Computed values

Calculations on the Cu-doped Σ5 (001) twist grain boundary of fcc Ir (replacing Ir, 1.35 solute atoms per nm²) with LAK + Landauer transport (remark: the same calculation in r2SCAN missed its lab check on pure metals' clean boundaries; may not be converged) yield a solute-induced increase in specific grain boundary resistance of 0.069 fΩ m², an ASR (area-specific resistance) of 0.692 fΩ m², an average reflection probability R of 58.0 % and a Landauer–Büttiker conductance per unit area of 0.8374 ×10¹⁵ S/m².
Calculations on the reaction SiBr2Cl2* → SiBrCl2* + Br* on Si-terminated ZrSi2(021) (axes c < a < b) with harmonic transition-state theory on optB88-vdW//rev-vdW-DF2 (remark: the same calculation in rev-vdW-DF2 missed its lab check on barriers; DFT didn't follow the whole path) yield a log10(k_f/s⁻¹) at 200 °C of 10.1, a log10(k_f/s⁻¹) at 300 °C of 10.5, a log10(k_f/s⁻¹) at 400 °C of 10.8, a log₁₀(k_−1/s⁻¹), reverse step, per site with θ = 1 for each reacting adsorbate, T = 300 °C of -4.9 and a log10 of the reactive sticking probability at 300 °C of -1.9.
With r2SCAN + T-matrix and Boltzmann transport, we obtain for Ge_Zn in rhombohedral ZnInGaO4 (R3m) (ordered model, q = +2, n_def = 1×10²⁰ cm⁻³, without phonon-carrier scattering) (remark: this method missed its lab check on dopants that give free carriers; the defect's scattering is probably a little low; the real, disordered material conducts heat much less well) a lattice thermal conductivity along the c axis at room temperature of 14.9 W/m-K.
With r2SCAN+rVV10, we obtain for one Hf atom on free-standing monolayer 1H-WSe2 with O in place of one Se of the upper face (remark: not checked against measurements; the top is a crossing of two electronic states; a trap on the path costs more to leave; from below, a trap on the path costs more to leave; the highest hop lies on one face, not in the crossing) a through-sheet diffusion barrier from above, starting at the landing site of 2.30 eV and a permeation barrier through the sheet from the lower side, relative to the adsorption site where the atom lands of 0.30 eV.
With PBE0-D3(BJ)/SMD//B3LYP-D4, we obtain for the aqueous cleavage of the Ti-O bond of Ti(OH)3-OTi(OH)3 (a cluster model of TiO2) by water (6 further explicit waters, in pure water, hydrolysis) (remark: this method missed its lab check; includes the metal's uptake of water; the metal may hold too few waters; forms with a further bridge, which can be much lower, were left out) a reactant-complex free energy at 25 °C, referenced to the free reactants of 7.8 kJ mol⁻¹, a free energy barrier to Ti–O bond breaking measured from the isolated reactants at 25 °C of 42.2 kJ mol⁻¹ and a ΔG of the product complex vs. separated reactants (25 °C) of 39.5 kJ mol⁻¹.
With HSE06 hybrid DFT, we obtain for Ta on Hf's site in HfZrO4 (Pc) (net spin 0 μB at charge -3 and 1 μB at charge -4) a total mass-weighted distortion ΔQ (-3/-4) of 7.53 amu^½ Å and a largest single-atom relaxation between charge states -3 and -4 of 0.40 Å.
With r2SCAN+rVV10 on rev-vdW-DF2 geometries, we obtain for an ordered monolayer of the alkyne C10H18 (C-H* + R-C≡CH → C-CH=CHR*, R = octyl) on diamond(111) surface whose top C atoms each carry one H (4.56 molecules/nm², 1 per cell) (remark: this kind of calculation missed its lab check; such changes were mostly too negative) a coating-induced vacuum level shift without band bending of -0.45 eV.
With r2SCAN+rVV10, we obtain for the reaction O-H* + TiCl4 → O-TiCl3* + HCl (first ligand exchange) on 4H-SiC(0001) with one OH group on each top-layer Si (0.98 nm² surface cell) (remark: on the hexagonally stacked one of this polytype's two terraces) a newly formed Ti–O bond distance in the final state of 1.84 Å.
Calculations on a T-phase (P42/nmc) HfO2 (101) film with 6 layers of metal ions and vacuum on both sides (indexed on a 3.6 × 3.6 × 5.2 Å cell, with 2 H2O taken up on each face, doped with 1 Ti for Hf per 45 Å² cell, dopants in the outermost cation layer at the face with the lower vacuum level before doping) with one-shot HSE06 on r2SCAN+rVV10 orbitals and geometries (remark: not checked against measurements; includes the doped film's leaving its phase) yield a solution energy with chemical potentials set by rutile TiO2 and m-HfO2 of -0.490 eV per Ti.
With rev-vdW-DF2, we obtain for the reaction MoH2Cp2* → MoH2(cyclo[CCHCHCHCH])(Cp)* + H* on Si-terminated tetragonal MoSi2(112) precovered with 6.1 Cl per nm² (1.65 nm² surface supercell) (remark: this method missed its lab check on clean surfaces' barriers; the surface itself rearranges; the layer rearranges into a higher form than its reference, and a lower one may exist; the search may have missed a lower arrangement of the layer; may include a further rebuilding of the surface; it binds differently on the clean surface) a transition-state energy relative to that on the clean surface, both referenced to the gas phase of 0.99 eV.
With PBE0-D3(BJ)/SMD//B3LYP-D4, we obtain for Si-Br hydrolysis (aq., HF-assisted, SiH2(SiH3)-Br cluster for post-halogen-etch Si) (3 additional explicit water molecules, 1 M etchant, direct pathway without an adduct, not the lowest path found) (remark: this method missed its lab check; rough, as a constrained structure stands in for a saddle) a largest free energy barrier at 25 °C measured from the reactants or any preceding minimum of 34.4 kJ mol⁻¹.
With rev-vdW-DF2, we obtain for the formation of Mo5Si3(s) + 10 C6H6(g) + 3 CH3NCH2(g) + 6 H2(g) from 5 Mo(C6H6)2(g) + 3 SiH3N(CH3)2(g) (remark: this method missed its lab check, putting depositions too far uphill) an electronic contribution to the reaction energy of -6.56 eV, a free energy change of the reaction at 200 °C, 1 bar of each gas of -14.48 eV, a free energy change of the reaction at 300 °C, 1 bar of each gas of -15.99 eV and a free energy change of the reaction at 400 °C, 1 bar of each gas of -17.50 eV.
Calculations on an In atom (with a share of the trapped electrons; neighbours O at 2.13, 2.23, 2.27 and 2.31 Å; nearest metal In at 2.85 Å; 1.89 Å from the defect) at an O vacancy holding one H (charge -1; as H on metal; the missing O was bonded to 3 In; nearest metals In at 1.7 Å, In at 1.9 Å, In at 2.2 Å, In at 3.3 Å and In at 3.7 Å) in amorphous In2O3 with HSE06 on r2SCAN geometries (remark: such values missed their lab check, which had only other elements; a learned potential made the glass; the structure isn't a minimum in HSE06; it may ionize in a larger cell; metals trap two of the electrons, and in HSE06 such forms are almost never as stable as charge +1) yield a ¹¹⁵In NMR quadrupolar coupling parameter C_Q of 220 MHz and an asymmetry parameter η of the electric field gradient tensor of 0.65.
With optB88-vdW on rev-vdW-DF2 geometries, we obtain for an ordered monolayer of the thiol C4H10S (R-SH → RS* + ½ H2, R = butyl) on bare Ru(10-10) (4.36 molecules per nm², 1 per cell) (remark: not checked against measurements; noisy by about 0.05 eV) a work function of the unfunctionalized surface of 5.04 eV.
With G0W0@ωB97X-D3(BJ)//ωB97X-D3(BJ), we obtain for gaseous VO(OiPr)3 (name: triisopropoxooxovanadium) (remark: not checked against measurements) a binding energy of occupied level 13, counted from the highest, with levels of like energy grouped of 14.8 eV, a binding energy of occupied level 14, counted from the highest, with levels of like energy grouped of 15.5 eV, a binding energy of occupied level 15, counted from the highest, with levels of like energy grouped of 16.2 eV, a binding energy of occupied level 16, counted from the highest, with levels of like energy grouped of 19.3 eV, a binding energy of occupied level 17, counted from the highest, with levels of like energy grouped of 19.4 eV and a binding energy of occupied level 18, counted from the highest, with levels of like energy grouped of 22.5 eV.
With DFT (PBEsol), we obtain for a single Pb adatom on Pd(100) (remark: the same calculation in r2SCAN+rVV10 missed its lab check on metal adatoms) an E_ad, free-atom reference (negative for exothermic adsorption) of -5.280 eV.
With optB88-vdW//rev-vdW-DF2, we obtain for CH3 adsorbed on the Rh(211) surface with 1.7 preadsorbed EtCp ligands per nm² (1.78 nm² surface supercell) (remark: the same calculation in rev-vdW-DF2 missed its lab check on clean surfaces; the clean surface's cell may differ in width) an adsorption energy penalty vs. the clean surface (positive = weaker binding) of 0.02 eV.
Calculations on substitutional Cu on the Si site at the Si-terminated CoSi2(111)/Ti(0001) coincidence interface (Γ = 1/0.86 atoms/nm², 7:12 interface supercell, twisted by 10.9°, Ti lattice strained -2.2% and -2.2%) with DFT (PBEsol) (remark: not checked against measurements; an idealized interface, with no sites tried inside the Ti; the partner has distorted; the interface was relaxed in a higher electronic state) yield a segregation energy at the most stable site, relative to a substitutional site in bulk CoSi2 (negative = favorable segregation) of -0.29 eV.
Calculations on a bilayer of BiTeCl (Cl-Bi-Te from the bottom) on BiTeCl (Te-Bi-Cl from the bottom) in AbC CbA stacking (sites lettered from the bottom, anions in capitals) with rev-vdW-DF2 (remark: not checked against measurements; sensitive to the choice of valence shells) yield an E − E(AbC AcB) of 90.55 meV per unit cell and an interlayer distance between facing atomic planes of 3.575 Å.
Calculations on a C atom (in C5H16NSi2; bonded to 3 H and Si; one of 5 alike) of reacted SiMe3(NHSiMe3) (split into C5H16NSi2 (on Al and N) and CH3 (on Al)) on pristine AlN (10-10) facet (areal coverage of 0.59 per square nanometer) with r2SCAN ΔSCF on r2SCAN+rVV10 geometries (remark: not checked against measurements; other products may be lower) yield a core-level C 1s binding-energy shift (relative to C bonded to 3 H and Si in gaseous SiMe3(NHSiMe3)) of -0.46 eV, an initial-state part of the C 1s shift (relative to C bonded to 3 H and Si in gaseous SiMe3(NHSiMe3)) of 0.69 eV and a final-state (screening) part of the C 1s shift (relative to C bonded to 3 H and Si in gaseous SiMe3(NHSiMe3)) of -1.15 eV.
With HSE06 on r2SCAN geometries, we obtain for a Ga atom (bonded to 4 O; 3.03 Å from the defect) at interstitial H (charge -1; as H on metal; nearest metals Ga at 1.6 Å, In at 2.3 Å, Ga at 3.0 Å, In at 3.1 Å and Ga at 3.2 Å) in a-InGaO (In:Ga = 1:5) (remark: such values missed their lab check; a learned potential made the glass; usually not the lowest form at this charge) a ⁷¹Ga quadrupolar coupling constant C_Q of -10.7 MHz.
With r2SCAN ΔSCF on r2SCAN+rVV10 geometries, we obtain for an O atom (bonded to N and 2 Hf of the surface) of reacted atomic O (turned into H2NO (with NH2 from the slab, on Hf)) on aminated m-HfO2(001) surface with bridging NH2 and bridging OH coverages of 3.8 and 3.8 nm⁻², respectively (areal coverage of 0.95 per square nanometer) (remark: not checked against measurements; the surface is metastable, as it has a lower form; other products may be lower) an oxygen 1s core-electron binding energy shift (ΔCEBE) from O bonded to 2 H in gaseous H2O of -3.59 eV, an O 1s binding-energy shift excluding final-state relaxation, relative to O coordinated to 2 H in gaseous H2O of -0.05 eV and a final-state contribution to the O 1s core-level shift relative to O bonded to 2 H in gas-phase H2O of -3.54 eV.
Calculations on Pt on S's site in free-standing monolayer 1T-SnS2 with dielectric-dependent range-separated hybrid r2SCAN (remark: a charge is only barely stable; such values missed their lab check) yield an acceptor level (0/−) above E_v of 3.49 eV, an acceptor level (0/−) below E_c of 0.10 eV and an ε(0/-1) vs. vacuum of -4.54 eV.
Calculations on a single P-for-Se substitution in a freestanding 2H-WSe2 monolayer strained in plane to ε_xx = ε_yy = +4% with r2SCAN+rVV10 (remark: such values missed their lab check) yield a donor level (+/0) above E_v of -0.25 eV, a donor level (+/0) below E_c of 1.37 eV, an ε(+1/0) vs. vacuum of -5.65 eV, an acceptor level (0/−) above E_v of 0.58 eV, an acceptor level (0/−) below E_c of 0.54 eV and an ε(0/-1) vs. vacuum of -4.82 eV.
Calculations on a surface O atom (bonded to H and 2 Zr; donating an H bond to O; 0.2 Å below the adsorbate-free surface's top heavy atom) beside the adsorbed product of the step O-HfCl3* + H2O → O-HfCl2(OH)* + HCl (earlier: HfCl4 binds at O-H and loses Cl as HCl) on hydroxylated (001) face of monoclinic-phase ZrO2 bearing 7.5 bridging OH groups per square nanometer (areal coverage of 0.93 per square nanometer) with r2SCAN on r2SCAN+rVV10 geometries (remark: the product may have lower forms) yield a ground-state Bader charge of O of -1.32 e and a final-state Bader charge of O, including the core-hole charge of -0.81 e.
With RPBE on rescaled r2SCAN geometries, we obtain for an unsupported 2.8-nm-thick nanosheet with (001) faces, made of tetragonal Al3Zr (I4/mmm) (19-atomic-layer D023 slab, both terminations Al, each cut 2.14 Å above the adjacent Al/Zr layer below it, 300 K, in-plane current along [110]) (remark: not checked against measurements) a ballistic Landauer conductance per unit width at μ − E_F = -0.2 eV of 14.6 G₀/nm, a ballistic Landauer conductance per unit width at μ − E_F = -0.1 eV of 15.6 G₀/nm, a ballistic Landauer conductance per unit width at μ − E_F = +0.1 eV of 17.4 G₀/nm and a ballistic Landauer conductance per unit width at μ − E_F = +0.2 eV of 18.4 G₀/nm.
With r2SCAN meta-GGA, we obtain for near-interface H interstitial in the m-ZrO2(001)/a-SiO2 stack (host a-SiO2, depth from interface 1: 0.4 Å, bonded neighbors: 1 O at q = +1, 2 Zr at q = -1) (remark: one site in one model; one charge is only metastable; the H stays a proton, with its electrons on the stack's own atoms; the same calculation in HSE06 missed its lab check) a trap energy above the monoclinic ZrO2 valence band, +1/0 transition of 4.21 eV.
With optB86b-vdW on r2SCAN geometries, we obtain for Re impurity in cubic ZrC (Fm-3m) (rich limits from the elemental reference phases or the onset of spontaneous vacancy formation, neglecting secondary compound phases) (remark: the same calculation in r2SCAN missed its lab check; this route is in doubt) an equilibrium activation energy Q for diffusion via Zr vacancies in the Zr-rich limit, measured from its lowest-energy site of 11.64 eV and an equilibrium activation energy for diffusion by the Zr vacancy mechanism, relative to its most stable site (C-rich limit) of 10.45 eV.
With RPBE on rescaled r2SCAN geometries (VASP), we obtain for Pt substituting for Au at the (111) coherent twin boundary in cubic Au (Fm-3m) (remark: not checked against measurements) an E_seg at the site nearest the fault plane, negative for binding of 0.032 eV and an E_seg at the most stable site near the fault, negative for binding of 0.020 eV.
Calculations on a Zn atom (bonded to 5 O; 3.44 Å from the defect) at interstitial H (charge -1; as H on metal; nearest metals Zn at 1.6 Å, In at 2.2 Å, Zn at 2.6 Å, Ga at 2.7 Å and Ga at 3.1 Å) in amorphous InGaZnO_x (In/Ga/Zn molar ratio 1/3/6) with r2SCAN meta-GGA (remark: not checked against measurements; a learned potential made the glass; usually not the lowest form at this charge; includes a lasting rearrangement of the glass; without the cell's charged background, about 0.2 eV higher per unit of positive charge; with the core hole its sign may differ) yield an initial-state contribution to the Zn 1s binding energy shift from the average over Zn atoms in the defect-free film of -0.12 eV and a change in the atom's initial-state Zn 1s binding energy on introducing the defect of -0.02 eV.
Calculations on Ti_Al in tetragonal ordered In0.5Al0.5P (P-4m2) with r2SCAN with HSE06 band edges (remark: this method missed its lab check) yield a highest thermodynamically stable charge state of 1 e and a lowest stable defect charge state of -1 e.
Calculations on the reaction AlH(CH3)2* → AlH(CH3)* + CH3* on Al-terminated RuAl(100) precovered with 3.1 (Cp) per nm² (1.61 nm² surface supercell) with harmonic transition-state theory on optB88-vdW//rev-vdW-DF2 (remark: the same calculation in rev-vdW-DF2 missed its lab check on clean surfaces' barriers; an adsorbed state may be short-lived; no saddle, and the path may rise further) yield a log10(k_f/s⁻¹) at 200 °C of 4.2, a log10(k_f/s⁻¹) at 300 °C of 5.4 and a log10(k_f/s⁻¹) at 400 °C of 6.3.